amorphous form of InGaZnO4, O atom (bonded to 1 In, 2 Ga and 1 Zn; 3.49 Å from the defect) at interstitial H (charge +1; as a hydroxyl; nearest metals In at 2.4 Å, In at 2.6 Å, Ga at 2.9 Å, In at 3.0 Å and Ga at 3.1 Å); r²SCAN (remark: not checked against measurements; a learned potential made the glass; without the cell's charged background, about 0.2 eV higher per unit of positive charge; with the core hole its sign may differ); initial-state O 1s core-level shift (CLS) from the mean O binding energy in the defect-free film 0.06 eV; defect-induced initial-state shift in the O 1s binding energy of the same atom 0.27 eV